Q: What does RPBE on rescaled PBEsol geometries give for the open step along [11-2] on the (111) surface of Cu (Fm-3m) (unreconstructed, monatomic step, from vicinal (132), terrace width 5.0 Å) (remark: the same calculation in r2SCAN+rVV10 missed its lab check)?
A: The formation energy per step-edge period is 475 meV and the step formation energy β per unit length is 105.4 meV/Å.

Task: estimate the RPBE on rescaled PBEsol geometries result for the step along [-111] on the (211) surface of Mo (Im-3m) (unreconstructed, monatomic step, from vicinal (312), terrace width 6.6 Å) (remark: the same calculation in r2SCAN+rVV10 missed its lab check).
Answer: formation energy per step-edge period 166 meV and step formation energy β per unit length 60.5 meV/Å

Q: What does r2SCAN+rVV10 on rescaled PBEsol geometries give for the B step (close-packed, with a triangular microfacet) on the (111) surface of Ni1 Si2 (fluorite phase, stoichiometric monolayer step from vicinal (553), unreconstructed 14.3 Å terraces topped by an intact Si-Ni-Si triple layer, PBEsol-preferred edge termination at the middle of the chemical potential range, its most undercoordinated atom Ni with 6 neighbors) (remark: this method missed its lab check; not converged with the slab's thickness or the k-mesh)?
A: The formation energy per step-edge period is 362 meV and the step formation energy β per unit length is 95.3 meV/Å.

Task: estimate the GGA-PBEsol result for the A step (close-packed, with a square microfacet) on the N-ended (111) surface of N1 Ti1 (Fm-3m) (stepped (223) surface, terraces 12.0 Å across, non-reconstructed one-layer step, edge termination of second-lowest PBEsol formation energy with chemical potentials halfway between their limits, most undercoordinated atom Ti (3 neighbors), depleted in N by 1.3 atoms per repeat length relative to bulk and terraces) (remark: the same calculation in r2SCAN+rVV10 missed its lab check; the unreconstructed terrace may be unstable against steps).
Answer: E_step per period (μ halfway between the pure-element limits) -886 meV, ledge energy per unit length at the centre of the chemical potential window set by the pure elements -297.4 meV/Å, step energy per repeat unit under Ti-rich conditions (Δμ_Ti = 0 relative to elemental Ti) -3477 meV and step energy per repeat unit under N-rich conditions (Δμ_N = 0 relative to elemental N) 1706 meV

Task: estimate the GGA-PBEsol result for the B step (close-packed, with a triangular microfacet) on the (111) surface of Co1 Si2 (unreconstructed fluorite lattice, single-height step modelled by a stepped (110) surface, terraces 4.3 Å across capped by a whole Si-Co-Si triple layer, third most favourable edge in PBEsol with chemical potentials halfway between their limits, 4-coordinate Co as the most undercoordinated atom, 1 Si atom missing per repeat compared with the bulk and terraces) (remark: the same calculation in r2SCAN+rVV10 missed its lab check).
Answer: E_step per period (μ halfway between the pure-element limits) 1742 meV, ledge energy per unit length at the centre of the chemical potential window set by the pure elements 463.6 meV/Å, step energy per repeat unit under Co-rich conditions (Δμ_Co = 0 relative to elemental Co) 1304 meV and step energy per repeat unit under Si-rich conditions (Δμ_Si = 0 relative to elemental Si) 2179 meV

Task: estimate the LDA on rescaled PBEsol geometries result for the B step (close-packed, with a triangular microfacet) on the (111) surface of Al (Fm-3m) (unreconstructed, monatomic step, from vicinal (553), terrace width 10.7 Å) (remark: the same calculation in r2SCAN+rVV10 missed its lab check).
Answer: formation energy per step-edge period 261 meV and step formation energy β per unit length 92.5 meV/Å

Q: What does LDA on rescaled PBEsol geometries give for the step along [001] on the (110) surface of Al1 Ni1 (Pm-3m) (stepped (320) surface, terraces 10.1 Å across, non-reconstructed one-layer step, edge termination of second-lowest PBEsol formation energy with chemical potentials halfway between their limits, most undercoordinated atom Ni (8 neighbors), depleted in Al by 0.5 atoms per repeat length relative to bulk and terraces) (remark: the same calculation in r2SCAN+rVV10 missed its lab check)?
A: The E_step per period (μ halfway between the pure-element limits) is 989 meV, the ledge energy per unit length at the centre of the chemical potential window set by the pure elements is 348.6 meV/Å, the step energy per repeat unit under Ni-rich conditions (Δμ_Ni = 0 relative to elemental Ni) is 634 meV and the step energy per repeat unit under Al-rich conditions (Δμ_Al = 0 relative to elemental Al) is 1344 meV.

Q: What does RPBE on rescaled PBEsol geometries give for the open step along [1-100] on the (0001) surface of Ru (P63/mmc) (average of the two alternating single-layer steps on the unreconstructed stepped (11-26) surface with 4.0 Å wide terraces) (remark: the same calculation in r2SCAN+rVV10 missed its lab check)?
A: The formation energy per step-edge period is 1051 meV and the step formation energy β per unit length is 222.5 meV/Å.